Simulation summary

Within DFT-r2SCAN, C_B in GaTa5B2 (space group Fmmm, no. 69) (1 in 8) is found to have an average DOS within approximately ±0.4 eV of the Fermi level of 0.401 states/eV per atom.

SnGaY2Ge (space group P2_1/m, no. 11) was studied in DFT-HSE06, where its average DOS within approximately ±0.4 eV of the Fermi level equals 0.406 states/eV per atom.

Within DFT-HSE06, CaMg8Rh4 (space group I4/mmm) (remark: doubtful: the average over energy may be far from the value at the Fermi level itself, and can even change the other way) is found to have an average DOS within approximately ±0.4 eV of the Fermi level of 0.307 states/eV per atom.

TiHfN2 (space group I4_1/amd, no. 141) was studied in revTPSS, where its average DOS within approximately ±0.4 eV of the Fermi level equals 0.393 states/eV per atom.

Vac_V (q = 0) (next to 4 Ru and 4 V) in RuV2Ta (space group F-43m, no. 216) (32-atom cell) was studied in HISS, where its average DOS within approximately ±0.4 eV of the Fermi level equals 0.566 states/eV per atom.

Within DFT-HSE06, H_i (q = 0) in Al6CuPd5 (space group P2/m, no. 10) (24-atom cell) is found to have an average DOS within approximately ±0.4 eV of the Fermi level of 0.200 states/eV per atom.

V2TaTiGe2 (space group P4mm, no. 99) was studied in DFT-r2SCAN, where its average DOS within approximately ±0.4 eV of the Fermi level equals 0.473 states/eV per atom.

Cd substituting for Hf in HfCoSi (space group Pnma) (1 in 8) was studied in DFT-PBEsol, where its average DOS within approximately ±0.4 eV of the Fermi level equals 0.685 states/eV per atom.